DFT results

crystal  space group  case  method  remark  result
AuIn3  Immm  on the lattice of CuIn3  r2SCAN+rVV10  -  near-Fermi-level density of states (DOS, window half-width ≈ 0.2 eV) 0.335 states/eV per atom
Ni5Al3  Cmmm  -1% biaxial strain in the (001) plane  PBEsol  doubtful: the k-mesh, or the interpolation on it, may be too coarse  near-Fermi-level density of states (DOS, window half-width ≈ 0.2 eV) 0.479 states/eV per atom
Ca2GaPb  Amm2  -  WC  -  near-Fermi-level density of states (DOS, window half-width ≈ 0.2 eV) 0.332 states/eV per atom; Fermi velocity averaged over the Fermi surface 4.358 10⁵ m/s
L12 Ni3Ge  Pm-3m  at 8 GPa  PBE  doubtful  near-Fermi-level density of states (DOS, window half-width ≈ 0.2 eV) 0.463 states/eV per atom
LaYFe2O6  P4/mmm  -  PBE  -  near-Fermi-level density of states (DOS, window half-width ≈ 0.2 eV) 0.486 states/eV per atom; spin polarisation of the electronic states near the Fermi level -60.36 %; largest local magnetic moment (spin contribution) 2.427 μ_B
CeRhCd2In3  P-4m2  +3% biaxial strain in the (100) plane  PBEsol  -  near-Fermi-level density of states (DOS, window half-width ≈ 0.2 eV) 1.355 states/eV per atom; spin polarisation of the electronic states near the Fermi level 57.58 %; largest local magnetic moment (spin contribution) 0.553 μ_B; total energy per atom referenced to zero strain 16.72 meV/atom; mean in-plane normal stress in the tension-positive convention 3.893 GPa
Sr2Ag2AsPb  P-6m2  -  PBE  -  near-Fermi-level density of states (DOS, window half-width ≈ 0.2 eV) 0.423 states/eV per atom
L10 NiCu  -  -  PBEsol  doubtful  near-Fermi-level density of states (DOS, window half-width ≈ 0.2 eV) 1.161 states/eV per atom
TaPbSe2  P-6m2  -3% uniaxial strain along [11-20]  PBE  -  near-Fermi-level density of states (DOS, window half-width ≈ 0.2 eV) 0.367 states/eV per atom; Fermi velocity averaged over the Fermi surface 5.069 10⁵ m/s; longitudinal stress in uniaxial tension (+) or compression (−) -3.825 GPa
NbMn2Al  Fm-3m  on the lattice of VMn2Al  WC  -  near-Fermi-level density of states (DOS, window half-width ≈ 0.2 eV) 0.768 states/eV per atom; Fermi velocity averaged over the Fermi surface 2.662 10⁵ m/s; spin polarisation of the electronic states near the Fermi level -71.78 %; largest local magnetic moment (spin contribution) 1.022 μ_B
In4AsSb3  R3m  -  PBE  doubtful  near-Fermi-level density of states (DOS, window half-width ≈ 0.2 eV) 0.044 states/eV per atom
WRu3  Pm-3m  on the lattice of NbRu3  PBEsol  -  near-Fermi-level density of states (DOS, window half-width ≈ 0.2 eV) 0.898 states/eV per atom; Fermi velocity averaged over the Fermi surface 4.895 10⁵ m/s; shear modulus (VRH average) 174.4 GPa; Hill-averaged Young's modulus 439.3 GPa; C11 459.8 GPa; C12 227.0 GPa